First-principles data

Zn_6 cluster adsorbed on bare tetragonal W$_{2}$N(001) adopting the β-Mo$_{2}$N structure, lowest flat-lying form
functional: GGA-PBEsol
remark: the surface is metastable, as it has a lower form
shortest Zn-Zn distance in the cluster: 2.88 angstrom
nearest-neighbor distance to a surface N atom: 2.11 angstrom
cluster charge by Bader (QTAIM) partitioning: -0.18 e
m$_{s}$ of the cluster (Hirshfeld, net): 0.0 μB
cluster–support adhesion energy, E$_{adh}$ (gas-phase cluster fixed in the adsorbed geometry as reference, positive for binding): 11.10 eV

cluster of 2 Zn atoms on the bare InP(110) surface, lowest heaped or upright form
functional: r²SCAN+rVV10
shortest Zn-Zn distance in the cluster: 2.58 angstrom
nearest-neighbor distance to a surface P atom: 2.46 angstrom
cluster charge by Bader (QTAIM) partitioning: 0.31 e
m$_{s}$ of the cluster (Hirshfeld, net): 0.0 μB
cluster–support adhesion energy, E$_{adh}$ (gas-phase cluster fixed in the adsorbed geometry as reference, positive for binding): 1.52 eV

cluster of 6 Zn atoms on the bare ZrN(100) surface, lowest flat-lying form
functional: r²SCAN+rVV10
remark: the flat form isn't level
shortest Zn-Zn distance in the cluster: 2.43 angstrom
nearest-neighbor distance to a surface N atom: 2.15 angstrom
cluster charge by Bader (QTAIM) partitioning: -1.32 e
m$_{s}$ of the cluster (Hirshfeld, net): 0.0 μB
cluster–support adhesion energy, E$_{adh}$ (gas-phase cluster fixed in the adsorbed geometry as reference, positive for binding): 6.36 eV